formula, space group, system, theory, computed bandgap [eV]
orthorhombic HfGaTl2, "Fmmm, orthorhombic", -, DFT-r2SCAN, 0.00
KIrS2, -, "film with its surfaces parallel to the (11-20) planes, about 11 Å thick (on the ordered crystal's own axes), with Ag for the outermost K", DFT-HSE06, 1.40
hexagonal Sc3RuRh2Ga3, "P-62m, hexagonal", -, DFT-HSE06, 0.00
BaAg, -, "film with its surfaces parallel to the (010) planes, about 10 Å thick, with Au for the outermost Ag", BEEF-vdW, 0.00